Computed values

fluorinated bixbyite In<sub>2</sub>O<sub>3</sub>(111) with 3.4 F/nm², top In atom (originally bonded to 3 O and 3 F) carrying 3 Cl (the surface has 3 F fewer), 1.78 nm^2 surface supercell / r2SCAN+rVV10 (remark: a state may be metastable) / q<sub>Bader</sub>(In) 1.85 e / total net charge on the ligands (Bader) -1.85 e / displacement of the In atom away from the surface 0.05 Å / shortest indium–surface bond length 2.10 Å / N<sub>b</sub>(In–surface), remaining 3
InF3(01-12), top In atom (originally bonded to 6 F) carrying 1 acac (the surface has 1 F fewer), 1.17 nm² cell / r2SCAN+rVV10 / q<sub>Bader</sub>(In) 2.21 e / total net charge on the ligands (Bader) -0.61 e / displacement of the In atom away from the surface -0.03 Å / shortest indium–surface bond length 2.05 Å / N<sub>b</sub>(In–surface), remaining 5
2H-tungsten diselenide (P6<sub>3</sub>/mmc), In on the W site (InW) / r2SCAN+rVV10 (remark: this charge state isn't settled) / Bader charge of the In atom in charge state -1 1.20 e
zinc-blende GeSi (F-43m), In on Ge's site / DFT (r2SCAN) / Bader charge of the In atom in charge state 0 0.27 e / Bader charge of the In atom in charge state -1 0.25 e
GaN(000-1) with adsorbed H, neutral In atom on Ga's site, fractional H surface coverage 0.75, slab supercell with 1.05 nm² surface area per side / r2SCAN+rVV10 / Bader charge of the In atom (in the second atomic layer) 1.60 e / Bader charge of the In atom (in the fourth atomic layer) 1.58 e / Bader charge of the In atom (in the sixth atomic layer) 1.58 e